Calculated properties

BaGa2As2O7 (R32) by HSE06 -> calculated VBM–CBM gap 5.41 eV
AgHg₂BSe₄ (I4̄2m) by r2SCAN+rVV10 -> magnetic moment per atom 0.00 μ_B/atom
MnNi₄ (I4/m) by r²SCAN -> hyperbolic bandwidth 0.00 eV, CIE 1976 a,b chroma 4, CIELAB L* 84, a* (CIE 1976 L*a*b*) 0.00, color coordinate b* 4, minimum plasma energy over polarizations 5.53 eV
CaLaMgTaO6 (Pc) by r²SCAN -> heat of formation -3.42 eV per atom
ordered Ga₀.₂Al₀.₈Sb (Imm2) by HSEsol -> ε∞ 10.55, lowest optical phonon frequency at Γ 54 1/cm, highest zone-centre phonon wavenumber with the longitudinal-optical (LO) correction 341 1/cm
Na₄PbSi₂Se₆ (C2) by r2SCAN, of the electrons alone, at long wavelengths -> birefringence 0.227, refr. index 2.354
NdScGe (I4/mmm) by r2SCAN+rVV10 -> bulk modulus B 73 GPa
BaPd₂S₄ (P2₁/m) by r2SCANh -> magnetic moment per atom 0.00 μ_B/atom
Mg₃MnNi₈ (R3m), (022̄1) facet by r²SCAN -> surface energy σ 1.92 J m⁻²
Sc3S4 (Cmmm) by anisotropic Eliashberg theory in PBEsol -> superconducting critical temperature Tc (anisotropic Migdal–Eliashberg) 0.0 K
zinc-blende BePo (F4̄3m) by r²SCAN -> piezoelectric d coefficient for hydrostatic loading 0.0 pC/N, largest shear component of the piezoelectric tensor dij 7.3 pC/N, largest squared coupling factor of the thickness-shear mode 2.6 %, figure of merit for sensing in a substrate-clamped film 3.6 GV/m
Y₃ScO₆ (R3), (112̄3) facet by r2SCAN+rVV10 -> surface energy σ 1.73 J m⁻²
Ti₃GeN₂ (P6₃/mmc) by isotropic Eliashberg theory in PBEsol -> Tc (isotropic Migdal–Eliashberg) 1.5 K
MoRuBe (Ima2) by r2SCAN+rVV10 -> crystal density 9.46 g cm⁻³, decomposition energy ΔEd (compound minus competing phases) 1 meV atom⁻¹, crystal binding energy relative to isolated atoms 5.76 eV per atom, D(EF) 0.69 per eV per atom
shandite-type Rh₃Sn₂S₂, spin-restricted by r2SCAN+rVV10 -> cell volume per atom 17.5 Å3/atom
ordered BeGeAs₁.₅P₀.₅ (C2), (001) facet by r2SCAN+rVV10 -> surface energy σ 1.14 J m⁻²
CaAgZn (C2/m) by r²SCAN -> magnetic moment per atom 0.00 μ_B/atom
CsTlSiS₃ (C2/m) by r2SCAN+rVV10 -> CB to CB+1 separation ΔE at the CBM k-point 1.13 eV, minimum VB1–VB2 splitting over states near the VBM 0.14 eV, minimum eigenvalue of the hole effective-mass tensor 0.76 m_e, mh* along the heaviest direction 5.06 m_e, depth of the highest opposite-spin valence state below the valence band maximum 0.00 eV, energy separation between the highest and second-highest valence bands at the VBM k-point 0.31 eV
Ba₅Ag₂Bi (I4/mcm), (001) facet by r²SCAN -> work function φ 2.94 eV
La₃In₅O₁₂ (Ia3̄d) by r²SCAN -> cell volume per atom 14.9 Å3/atom
CaPdF4 (I4/mcm) by r2SCAN+rVV10 -> total (electronic + ionic) dielectric constant 6.0
MnFeGa (Pnma) by r²SCAN -> heat of formation -0.16 eV per atom
Tc₂Fe₃Al₃ (Immm) by r²SCAN -> maximum magnetic moment on an individual atom 2.67 μB, saturation magnetisation μ_0M_s 0.00 T, unsigned degree of spin polarisation at EF 0.00 %, energy advantage of parallel spin alignment over the best alternative arrangement -50 meV per magnetic atom
2H-AgGaO₂ by r2SCAN's bands fitted to HSE06's (with spin-orbit coupling) -> band gap used in the calculation (HSE06 with spin-orbit coupling) 2.05 eV
ordered ZnTe₀.₂₅Se₀.₅S₀.₂₅ (R3m) by HSE06 -> calculated VBM–CBM gap 1.33 eV
NaBi₃O₄Cl₂ (Amm2) by BSE on r2SCAN -> chlorine K-edge XANES linear dichroic signal 0.09 Mb, redshift of the first chlorine K-edge peak from the conduction band onset by the Bethe-Salpeter equation -0.7 eV
Sc₄Zn₃Ga (R3̄m), (101̄0) facet by r²SCAN -> surface energy σ 1.54 J m⁻²
Ca₃Al₂Ge₂ (Immm) by r²SCAN -> cell volume per atom 24.8 Å3/atom
ordered In₀.₅Al₀.₅As (R3m) by r²SCAN -> heat of formation -0.48 eV per atom
MgBeTe₂ (I4̄2d) by strained cells' stresses (r2SCAN+rVV10) -> AMSET input longitudinal modulus 79 GPa
Cu2ZnGeTe4 (I-42m) by r2SCAN+rVV10 -> cell volume per atom 26.8 Å3/atom
HfCu2 (I4/mmm), spin-orbit: if heavy by the Boltzmann equation for a metal (r2SCAN, scaled by Ziman's formula, with PBEsol's spin-orbit correction) -> phonon-limited resistivity at 77 K from the Ziman formula (r2SCAN, including any spin-orbit correction) 7.22 μΩ cm